First-principles data

compound & symmetry & case & theory & remark & result \\
\hline
InGaZnO4 in the amorphous phase & - & O vacancy holding one H (charge 0; as H on metal; the missing O was bonded to 3 In and 1 Ga; nearest metals Ga at 1.7 Å, In at 2.0 Å, In at 2.3 Å, In at 2.5 Å and Ga at 3.4 Å) & HSE06 & not checked against measurements; a learned potential made the glass & energy relative to the average of the two neighboring charge states (positive if this form is never stable) 1.23 eV \\
CH3CH(CH3)OH_ads on rhodium (111) & - & - & r²SCAN+rVV10//rev-vdW-DF2 & the same calculation in rev-vdW-DF2 missed its lab check; the slab's lower magnetic state isn't used & adsorbate binding energy (negative = attractive) -1.03 eV; reaction energy to form it from the gases CH4, H2O and H2 1.35 eV \\
hydroxylated alpha-phase Al2O3 (0001) with 15.3 × 10¹⁴ bridging OH groups per cm² & - & surface O atom (bonded to H and 2 Al, and to Ga of the adsorbate; donating 2 H bonds to O; 0.1 Å above the adsorbate-free surface's top heavy atom) beside intact adsorbed GaMe3, at a coverage of 0.73/nm² & r²SCAN+rVV10 & - & bond length d(O-H) 0.98 angstrom; smallest bonded O–Al distance 1.88 angstrom; distance from O to its farthest bonded Al neighbor 2.09 angstrom; substrate–adsorbate bond distance d(O–Ga) 2.11 angstrom; minimum hydrogen–acceptor distance in hydrogen bonds donated to oxygen 2.05 angstrom \\
Ir(111)-(2×2) with 0.25 ML of O in fcc sites & - & C atom (in C5MoO5; bonded to O and Mo; C-O 1.14 Å, C-Mo 2.00 Å; one of 2 alike) of reacted Mo(CO)6 (split into C5MoO5 (on Ir and O) and CO (on Ir)), at a coverage of 0.98/nm² & r²SCAN ΔSCF on r²SCAN+rVV10 geometries & not checked against measurements; other products may be lower & C 1s core-level shift (work function of the adsorbate-free surface added) with respect to C bound to O and Mo in gaseous molybdenum hexacarbonyl -2.00 eV; initial-state part of the C 1s shift (relative to C bonded to O and Mo in gaseous hexacarbonylmolybdenum, after adding the adsorbate-free surface's work function) 0.41 eV; final-state (screening) part of the C 1s shift (relative to C bonded to O and Mo in gaseous hexacarbonylmolybdenum, after adding the adsorbate-free surface's work function) -2.41 eV \\
the reaction MoF5(g) + 5 SiH(CH3)3(g) → Mo(s) + 5 SiF(CH3)3(g) + 5/2 H2(g) & - & - & optB88-vdW//rev-vdW-DF2 & this method missed its lab check, putting depositions too far uphill & electronic reaction energy ΔE_r -6.19 eV; free energy change of the reaction at 200 °C, 1 bar of each gas -6.81 eV; free energy change of the reaction at 300 °C, 1 bar of each gas -6.93 eV; free energy change of the reaction at 400 °C, 1 bar of each gas -7.05 eV \\
threefold-coordinated N with a dangling bond (bonded to three Ga) near the Al2O3/GaN(0001) interface & - & 1.1 Å into the GaN from interface 2, the N face, (000-1), of GaN against Al2O3, total charge 0, reaction: N-H + H′2 → N-H′ + HH′ & RPBE & one path at one site in one model; not checked against measurements & initial-state energy relative to the isolated neutral passivated site and gas-phase H2 1.89 eV; E(TS) w.r.t. isolated passivated site (q = 0) + gas-phase H2 3.57 eV; energy of the final state with respect to the neutral passivated site alone and a free H2 molecule 1.88 eV \\
AlN(0001) with 0.75 ML NH2 and 0.25 ML NH3 on the top-layer Al atoms & - & band of the rock of NH3 bonded to Al (6 modes per cell), cell covering 1.0 square nanometres & PBEsol & not checked against measurements; the slab has an unscreened polarization field & infrared intensity per cell for polarization perpendicular to the surface 8.1 km/mol \\
the reaction RuO4* → RuO3* + O* on Ru(0001) & - & - & harmonic transition-state theory on RPBE//rev-vdW-DF2 & it probably has a faster way to split; the saddle is mainly another motion than the bond's breaking; further bonds break past the saddle & log10 of the forward rate constant in s⁻¹ at 200 °C 9.3; log10 of the forward rate constant in s⁻¹ at 300 °C 9.7; log10 of the forward rate constant in s⁻¹ at 400 °C 10.0; log₁₀(k_−1/s⁻¹), reverse step, per site with θ = 1 for each reacting adsorbate, T = 300 °C -0.9; reactive sticking coefficient at 300 °C (log10) 0.0 \\
restructured clean β-Ga2O3(010) after a surface uptake of 5.1 HCl nm⁻² & - & removal of one surface atom as H2O(g), simulation cell with a 1.37 nm² cross-section parallel to the surface & rev-vdW-DF2//r²SCAN+rVV10 & not checked against measurements; a rebuilt layer, which a real surface needn't reach; an upper bound & ΔE_rem (minimum over sites found, any ligands supplied by the surface) 2.08 eV \\
wet-etch step in which HBr in water breaks the Ge-O bond of the GeO2 cluster model Ge(OH)3-OGe(OH)3 & - & 1 M pre-complexed etchant, +3 explicit H2O, associative route & r²SCAN-D4/SMD//B3LYP-D4 & this method missed its lab check & reactant-complex free energy at 25 °C, referenced to the free reactants -4.5 kJ mol⁻¹; G(TS1) − G(separated reactants) for Ge–Br formation at 25 °C 28.8 kJ mol⁻¹; G(first intermediate, adduct) − G(separated reactants) at 25 °C 16.7 kJ mol⁻¹; G_rel of intermediate 2 (adduct, 25 °C, reference: reactants at infinite separation) 17.7 kJ mol⁻¹; relative Gibbs energy of TS3 (Ge-O scission, 25 °C, separated reactants = 0) 35.5 kJ mol⁻¹; Gibbs free energy change from the separated reactants to the product complex at 25 °C 17.0 kJ mol⁻¹ \\
Al3Sc & - & type-B ledge (close-packed, with a triangular microfacet as its riser) on the (111)-oriented surface, L12 structure, unreconstructed, one layer high, from the vicinal (221) surface with terraces 8.3 Å wide, lowest-energy edge termination in PBEsol at midway chemical potentials, whose least coordinated atom is Sc with 7 neighbours, with 0.33 more Sc atoms per period than the crystal and its terraces would have, mean over the Al atoms with 11 neighbours within 3.46 Å & PBEsol & - & displacement u_⊥ from the bulk lattice site (normal to the vicinal plane, positive outwards) 0.11 angstrom; mean signed deviation of bond lengths from their bulk values 0.8 % \\
gaseous CH3CH2CH2CH2CH2CH2 & - & - & ωB97M-V//ωB97X-D3(BJ) & not checked against measurements & adiabatic IE with rearrangement upon ionization 6.76 eV \\
Cu(110) slab with a single Ga-for-Cu substitution at 3.7 Å depth & - & - & rev-vdW-DF2 & - & Ga height above the topmost atoms of the clean surface -3.72 angstrom; off-site displacement of Ga 0.02 angstrom; nearest-neighbor Ga–Cu distance 2.56 angstrom; net Bader charge of Ga 0.26 e; maximum host-atom displacement 0.06 angstrom \\
methyl-functionalized amorphous SiO2 (model of SiOCH) with 2.8 Si-CH3/nm² and 1.4 OH/nm² & - & AlCl3 adsorbed on a full inhibitor layer of (dimethylamino)trimethylsilane (bound by SiMe3(NMe2) + H* → SiC3H9* + C2H7N; 0.7 per nm²), cell footprint 1.45 nm² & rev-vdW-DF2//r²SCAN+rVV10 & not checked against measurements; one patch of a glass that a learned potential made; the slab may have a lower form & ΔE_ads for the molecularly adsorbed state (negative = stable) -1.04 eV \\
amorphous In-Ga-Zn-O (In:Ga:Zn = 1:1:2) & - & In atom (bonded to 5 O; 3.41 Å from the defect) at interstitial H (charge +1; as a hydroxyl; nearest metals Zn at 2.5 Å, Zn at 2.6 Å, Zn at 2.6 Å, Zn at 2.9 Å and Zn at 3.0 Å) & r2SCAN & not checked against measurements; a learned potential made the glass; includes a lasting rearrangement of the glass; without the cell's charged background, about 0.2 eV higher per unit of positive charge; with the core hole its sign may differ & In 1s XPS binding energy shift (initial-state approximation) referenced to the mean of all In sites in the defect-free film 0.29 eV; initial-state In 1s core-level binding energy shift relative to the same atom in the defect-free structure 0.15 eV \\
P42/nmc ZrO2 containing 6.25 cation% Gd, 6.25 cation% Sc and compensating vacancies on 3.12% of O sites & - & cell and ions relaxed to zero stress, single Zr28Gd2Sc2O62 SQS cell & r²SCAN+rVV10 & - & volumetric mass density 6.092 g/cm^3; effective polar-mode frequency 248 cm⁻¹ \\
tetragonal MoSi2 & No. 139 & point defect Li_i & optB86b-vdW on r²SCAN geometries & not checked against measurements; may not be converged with the cell's size & heat of solution of Li from bulk lithium 3.19 eV \\
clean W(110) & - & reaction HfCp2Cl2 → C10H9Cl2Hf* + H* (by C-H scission; HfCp2Cl2 = dichlorobis(cyclopentadienyl)hafnium) at a full inhibitor layer of bis(dimethylamino)dimethylsilane (bound by SiMe2(NMe2)2 → SiC4H12N* + C2H6N*; 1.3 per nm²), cell footprint 1.48 nm² & optB88-vdW//r²SCAN+rVV10 & not checked against measurements; the inhibitors move aside, over an unknown barrier & transition-state energy relative to the separated reactants 1.01 eV; barrier height measured from the adsorbed state 1.54 eV; ΔE_TS, inhibited minus uninhibited surface, each at its best site 2.55 eV; reaction energy before product desorption, relative to the separated reactants 0.10 eV \\
clean NiSi(010) slab (Miller indices referred to the Pnma cell with b shortest) & - & Cl atom (bonded to Ti) of intact adsorbed TiCl4, at a coverage of 0.89/nm² & r²SCAN ΔSCF on r²SCAN+rVV10 geometries & its lab check passed, but had no case like this; the thin slab distorts; the surface is metastable, as it has a lower form; may be in another magnetic state; at best metastable, as a reacted form is lower & Cl 2p3/2 core-level binding energy relative to E_F (calibrated against one experimental peak) 197.99 eV \\
gas-phase dissociative electron attachment e⁻ + ZnMe(GeH3) → ZnMe + GeH3⁻ & - & - & ωB97M-V//ωB97X-D3(BJ) & not checked against measurements & thermodynamic threshold energy at 0 K 1.27 eV \\
O vacancy in the vicinity of the a-InGa3Zn2O8/a-Al2O3 interface & - & 2.3 Å into the amorphous InGa3Zn2O8 from interface 2, total charge +1, reaction: H in the O vacancy → the vacancy + H on a nearby anion & r²SCAN + transition-state theory with a kT/h prefactor & one path at one site in one model; not checked against measurements & log10(k_f/s⁻¹) with zero-point energy correction at 125 °C -1.8; log10(k_f/s⁻¹) with zero-point energy correction at 400 °C 4.5 \\
polar orthorhombic (Pca21) ZrO2 with Ca on 3.12% of the cation sites and Nb on 6.25% of the cation sites & - & stress-free, one quasi-random Zr29Nb2CaO64 cell & HSE06 & - & mean static k value at fixed strain 25.9; static dielectric tensor component ε_11 at fixed strain, with 1 along the long axis a 21.7; κ along b (static, fixed strain) 28.4; static k value along the polar c axis at fixed strain 27.6 \\
monoclinic HfO2 & P21/c & Au on Hf's site, net spin 1 μB at charge 0 and 0 μB at charge -1 & HSE06 & one charge is never the lowest (negative U); the host also self-traps holes; from an extrapolated curve; such barriers missed their lab check, and real ones can be far lower & hole capture barrier E_b (classical, CCD, initial charge state q = -1) 0.00 eV; Marcus activation energy for hole capture by the defect in charge state -1 0.01 eV \\
clean Ga-adatom GaN(0001)-(2×2) surface & - & reaction Al(CH3)3(g) → Al(CH3)2* + CH3* (dissociative adsorption; Al(CH3)2 goes to the Ga rest atom and CH3 to the Ga adatom) at an adatom and the nearest rest atom (bare Ga and bare Ga), cell cross-section 1.05 nm² parallel to the surface & r²SCAN+rVV10 & not checked against measurements & overall reaction energy, from the separated reactants to the product -2.04 eV \\
atomic Cl adsorbed on bare anatase TiO2(101) & - & surface coverage 0.86 /nm² & r²SCAN+rVV10 & - & shortest adsorbate–surface Cl–Ti distance 2.53 angstrom \\
chlorine substituting for oxygen in amorphous indium zinc oxide with In:Zn = 1:1 & - & fourfold oxygen site, In–O bonds of 2.10, 2.14, 2.17 and 2.18 Å before substitution, ε_F at the CBM, ½Cl2 and ½O2 as references & HSE06 (relaxed in HSE06) & a learned potential made the glass; not checked against measurements; one site in one model & defect formation energy, q = +1 1.75 eV \\
180° wall with an (010) wall plane in the polar o-phase (Pca2_1) of Hf0.5Zr0.5O2 & - & with the tetragonal pattern kept and the polar layers in register, cations ordered in planes that alternate along c & PBEsol & not checked against measurements & domain-wall energy 351.4 mJ/m²; domain-wall migration barrier for a one-step shift of the whole wall, with O staying in its cation tetrahedron 38.2 mJ/m²; polarization change across the domain wall, O staying in its cation tetrahedron 108.8 μC cm⁻² \\
freestanding (100)-oriented monoclinic ZrO2 (P21/c) thin film with a thickness of 6 cation layers & - & 1 O adsorbed as peroxide per 28 Å² cell on each surface & r²SCAN on r²SCAN+rVV10 geometries & not checked against measurements & surface energy (mean of both faces, relative to the crystal and free O2 at 0 K) 1.99 J/m^2; energy with respect to the bulk monoclinic (P21/c) phase and isolated O2 at 0 K 573.1 meV per cation; energy of the peroxide-bearing film minus that of the bare film and the O2 consumed, per added O 0.446 eV; magnitude of the vacuum potential step across the slab 0.00 eV \\
monoclinic Al7BN8 & No. 8 & point defect Mo_Al, chemically ordered alloy, 4b site, 4 N neighbors, mean bond length 1.90 Å & r2SCAN & this charge state isn't settled & nearest-neighbour Mo–N distance, charge state 0 1.99 angstrom; magnitude of the Mo displacement from its lattice site for defect charge 0 0.22 angstrom; nearest-neighbour Mo–N distance, charge state -1 2.05 angstrom; magnitude of the Mo displacement from its lattice site for defect charge -1 0.29 angstrom \\
cubic NiAl & No. 221 & (401) surface plane, Al-terminated (100) vicinal, no reconstruction, lowest-energy step termination at mid-range μ in PBEsol, lowest CN = 8 (Al), Al step excess of −0.5 atoms per period over bulk and terrace contributions & LDA on rescaled PBEsol geometries & not checked against measurements & surface energy (chemical potentials midway between the pure elements' limits) 2.18 J/m^2 \\
otherwise H-terminated Si(111) & - & reaction CH3* + H* → CH4(g) (recombinative desorption) at two neighbouring top atoms (Si-CH3 and Si-H), calculated in a cell of 1.15 square nanometers & r²SCAN+rVV10 & its k-points omit Γ, so the gap may be too wide & calculated thin-slab band gap with surface states for the starting surface 1.26 eV; calculated transition-state bandgap of the thin slab with surface states included 1.25 eV \\
breakup of the free InCl2(OSiH3)⁻ ion into separated InCl2 and SiH3O⁻ fragments & - & - & ωB97M-V//ωB97X-D3(BJ) & not checked against measurements & 0 K dissociation energy 2.88 eV \\